First-principles data

At the DFT (LDA) level, Ni1 Si4 Ti3 in Pm ([010] axis strained by +1.5%, remaining dimensions unchanged) shows an electronic density of states near the Fermi level (within about 0.2 eV) of 0.494 states/eV per atom, a strain energy per atom of 1.968 meV atom⁻¹ and a σ (uniaxial, tension positive) of 3.385 GPa.
At the DFT (LDA) level, C1 Ge2 Sn1 Ta2 in P3m1 shows an electronic density of states near the Fermi level (within about 0.2 eV) of 0.533 states/eV per atom.
According to DFT (LDA), VWSe4 in P-6m2 has an electronic density of states near the Fermi level (within about 0.2 eV) of 0.461 states/eV per atom, a spin polarisation in the vicinity of the Fermi level of -14.35 % and a maximum site-projected spin moment of 0.523 μB.
According to WC, Pt1 Ru1 in P-6m2 has an electronic density of states near the Fermi level (within about 0.2 eV) of 1.387 states/eV per atom and an average electron speed at the Fermi level of 3.585 10⁵ m/s.
At the DFT (LDA) level, Mo1 S4 Zr1 in P-6m2 (under uniaxial strain of -0.8% in the [0001] direction) (remark: doubtful) shows an electronic density of states near the Fermi level (within about 0.2 eV) of 0.201 states/eV per atom.
At the AM05 level, B1 lanthanum monosulphide (at 4.5 GPa) shows an electronic density of states near the Fermi level (within about 0.2 eV) of 0.522 states/eV per atom and an average electron speed at the Fermi level of 7.467 10⁵ m/s.
At the DFT-PBE level, copper indium selenide in R3m (-2.25% (10-10) biaxial strain) shows an electronic density of states near the Fermi level (within about 0.2 eV) of 0.130 states/eV per atom, a strain energy per atom of 6.667 meV atom⁻¹ and a direction-averaged in-plane stress σ_ip (positive for tension) of -1.877 GPa.
At the DFT-PBE level, As4 Ta1 W1 in Cmmm shows an electronic density of states near the Fermi level (within about 0.2 eV) of 0.491 states/eV per atom.
According to DFT-PBEsol, Hf1 Nb1 O6 Pb2 in P4/mmm (+2.4% (110) biaxial strain) has an electronic density of states near the Fermi level (within about 0.2 eV) of 0.436 states/eV per atom, a strain energy per atom of 16.33 meV atom⁻¹ and a direction-averaged in-plane stress σ_ip (positive for tension) of 7.950 GPa.
At the DFT (LDA) level, As4 B1 Sb3 in Amm2 shows an electronic density of states near the Fermi level (within about 0.2 eV) of 0.329 states/eV per atom.
According to DFT-PBEsol, Co1 Nb1 Si1 in P-62m ([0001]–[1-100] shear strain: +1.12%) has an electronic density of states near the Fermi level (within about 0.2 eV) of 0.850 states/eV per atom, a strain energy per atom of 0.776 meV atom⁻¹ and a τ of 1.713 GPa.
At the DFT (LDA) level, NbMoN2 in Pmm2 shows an electronic density of states near the Fermi level (within about 0.2 eV) of 0.391 states/eV per atom.
At the WC level, Ag2 La1 in P6/mmm shows an electronic density of states near the Fermi level (within about 0.2 eV) of 0.897 states/eV per atom and an average electron speed at the Fermi level of 4.105 10⁵ m/s.
According to DFT-PBEsol, a free-standing 2D crystal of ordered SnSe1.5Te0.5 (same cell size and shape as W2Se3Te) has an electronic density of states near the Fermi level (within about 0.2 eV) of 0.384 states/eV per atom.
At the DFT-PBEsol level, a free-standing 2D crystal of Cr3 Te4 shows an electronic density of states near the Fermi level (within about 0.2 eV) of 0.502 states/eV per atom, a spin polarisation in the vicinity of the Fermi level of 93.39 % and a maximum site-projected spin moment of 3.512 μB.
At the DFT-PBE level, a free-standing 2D crystal of C1 Ge1 Pb1 Te1 (ε_biax = +1% in plane) shows an electronic density of states near the Fermi level (within about 0.2 eV) of 0.231 states/eV per atom, a strain energy per atom of 3.199 meV atom⁻¹ and an average in-plane stress (tensile positive) of 2.150 N/m.